First-principles data

K<sub>2</sub>CoH<sub>7</sub> (Pmm2, #25), no spin / r2SCAN meta-GGA / density ρ 1.81 g/cm^3 / E<sub>coh</sub> 2.48 eV atom⁻¹
Li9(CN2)4(N3) (I-4) / r2SCAN meta-GGA / density ρ 1.48 g/cm^3 / energy relative to competing phases 39 meV per atom / E<sub>coh</sub> 4.69 eV atom⁻¹
Lu2HfRe5Al (C2/c) / r2SCAN meta-GGA / density ρ 15.59 g/cm^3 / E<sub>coh</sub> 6.66 eV atom⁻¹ / total DOS at the Fermi energy 0.55 per eV per atom
BaBiTa<sub>2</sub>N<sub>5</sub> (Amm2, #38) / r2SCAN meta-GGA / net spin moment 0.00 μB/atom
orthorhombic perovskite samarium orthoferrite / HSE06 hybrid DFT (remark: 4f moments left out) / net spin moment 0.00 μB/atom; vs expt.: saturation moment per atom 0.0082 μB (orthoferrite, in a saturating field, weak ferromagnetic moment of canted antiferromagnet)
Mo (Im-3m) / GGA-PBE / net spin moment 0.00 μB/atom
lithium zinc iridium oxide (Li4ZnIrO6) (C2) / r2SCAN meta-GGA / density ρ 5.95 g/cm^3 / energy relative to competing phases 21 meV per atom / E<sub>coh</sub> 4.32 eV atom⁻¹
KAuTe (Imma, #74) / r2SCAN meta-GGA / enthalpy of formation -0.76 eV atom⁻¹
NaSe (sodium diselenide) (P-6m2, #187) / r2SCAN meta-GGA / net spin moment 0.00 μB/atom
LiSO3F (P1) / r2SCAN meta-GGA / enthalpy of formation -1.89 eV atom⁻¹
RbMg<sub>8</sub>Se<sub>8</sub>Br (Pm, #6) / r2SCANh / net spin moment 0.00 μB/atom
CsLiSn<sub>2</sub> (Fd-3m, #227) / r2SCAN meta-GGA / density ρ 4.08 g/cm^3 / energy relative to competing phases 23 meV per atom / E<sub>coh</sub> 2.56 eV atom⁻¹